Calculated properties

formula & system & functional & remark & result \\
\hline
the C49 ZrSi2(001) / 7.3 Cl atoms per nm² / C49 ZrSi2(001) junction & listed from the bottom up, close-packed rows parallel & r²SCAN & an idealized interface; a lower structure may exist & average QTAIM (Bader) charge of the interlayer Cl atoms -0.71 e; shortest chlorine-silicon distance 3.40 Å; shortest chlorine-zirconium distance 2.45 Å \\
the fcc Cu(111) / 7.5 Cl atoms per nm² / fcc Cu(111) junction & listed from the bottom up, close-packed rows parallel, the two leads aligned & r²SCAN & an idealized interface & average QTAIM (Bader) charge of the interlayer Cl atoms -0.59 e; shortest chlorine-copper distance 2.40 Å \\